DFT results

Q: What does r2SCAN+rVV10 give for P dopant at the coincidence-site-lattice interface between Rh(111) and two stacked graphene sheets (most stable site, solute coverage 1 atom/0.81 nm², coincidence of 13:16 surface cells, twist angle 13.9°, in-plane strain in graphene of -1.6% and -1.6%) (remark: an idealized interface, with no sites tried inside the graphene)?
A: The distance from the P solute to the nearest Rh atom is 2.43 Å, the P solute charge from Bader analysis is -0.14 e, the Hirshfeld magnetic moment of the P solute is 0.00 Bohr magnetons and the volume of the Voronoi polyhedron around the P solute is 15.5 Å³.